Within PBE, RuNiCu [I4mm] (+1.5% uniaxial strain along [100], other dimensions held) is found to have a calculated bandgap energy of 0.00 eV. Ga3AlP4 [Pmm2] was studied in HSE06@PBE, where its calculated bandgap energy equals 2.30 eV.